Simulation summary

PBEsol ΔSCF on r2SCAN+rVV10 geometries predicts that a surface Ru atom (bonded to 6 Al and 4 Ru, and to Al of the adsorbate; level with the adsorbate-free surface's top heavy atom) beside reacted AlCl3 (split into AlCl2 (on Ru) and Cl (on Al and Ru)) on clean (110)-oriented RuAl surface (coverage 1.00 per nm²) (remark: its lab check passed, but had no case like this; other products may be lower) has a ruthenium 3d5/2 core-electron binding energy shift (ΔCEBE) from the same level in the substrate of 0.04 eV.